Q: What does rev-vdW-DF2//r2SCAN+rVV10 give for the reaction Ru(chd)(CO)3 → Ru(chd)(CO)2* + CO* (Ru(chd)(CO)3 = tricarbonyl(1,3-cyclohexadiene)ruthenium) at a full inhibitor layer of butanal (bound by butanal → C4H7O* + ½ H2; 3.8 per nm²) on bare (0001) face of ruthenium (1.57 nm² supercell) (remark: not checked against measurements; a product has no bond to the surface, and might desorb)?
A: The reaction energy (from the separated reactants to the adsorbed products) is -0.68 eV.

Task: estimate the optB88-vdW//rev-vdW-DF2 result for the elementary step N<sub>2</sub>* → 2N* on the Mo(111) surface (remark: not checked against measurements).
Answer: reaction energy (each species adsorbed separately) -1.78 eV